DFT results

## hydroxylated (101) face of α-cristobalite SiO₂ with 4.9 OH nm⁻² present as single silanols, band of the bend of OH bonded to Si (mixed with the Si-O stretch of OH bonded to Si; motion of the slab's own bonds; one mode per cell) at the reacting site before the step O-SiMe3* + ZrCp(NMe2)3 → O-Zr(C5H5)(NMe2)2* + SiMe3(NMe2) (earlier: SiMe3(NMe2) binds at O-H and loses NMe2 as HNMe2), 1.6 nm² cell
r2SCAN+rVV10 results
remark: not checked against measurements
surface-normal component of the infrared intensity per cell: 1.2 km/mol